DFT results

## product state of O-H* + Ru(C₆H₆)(chd) → O-Ru(C₆H₆)(chd·H)* on a-HfO₂ at 6.7 OH nm⁻², reaction Ru(C6H6)(chd·H)* + H2 → RuH(C6H6)* + chd·H2, 1.19 nm² of surface per supercell
optB88-vdW//r2SCAN+rVV10 results
remark: not checked against measurements; one patch of a glass that a learned potential made
annealed-surface reaction energy, separated reactants to separated products: 0.00 eV